- a-InGaZnO4 cooled at a rate of 3 × 10¹² K/s, Ga atom (with a share of the trapped electrons; neighbours O at 1.89, 1.91 and 1.95 Å; nearest metal Ga at 2.57 Å; 1.49 Å from the defect) at an O vacancy (charge 0; the missing O was bonded to 1 In and 2 Ga; nearest metals Ga at 1.5 Å, Ga at 1.7 Å, In at 2.4 Å, In at 3.2 Å and Ga at 3.6 Å): LAK ΔSCF on r2SCAN geometries (remark: not checked against measurements; a learned potential made the glass) core-level Ga 2p binding-energy shift (relative to its element's mean in the defect-free film) 0.11 eV
- amorphous Ga2O3, Ga atom (with a share of the trapped electrons; neighbours O at 1.86, 1.89 and 1.94 Å; nearest metal Ga at 2.41 Å; 3.6 Å from the defect) at an O vacancy holding one H (charge -1; as H on metal; the missing O was bonded to 4 Ga; nearest metals Ga at 1.9 Å, Ga at 2.1 Å, Ga at 2.2 Å, Ga at 2.3 Å and Ga at 3.2 Å): r2SCAN ΔSCF (remark: not checked against measurements; a learned potential made the glass; metals trap two of the electrons, and in HSE06 such forms are almost never as stable as charge +1; without the cell's charged background, about 0.2 eV higher per unit of positive charge) core-level Ga 2p binding-energy shift (relative to its element's mean in the defect-free film) -0.40 eV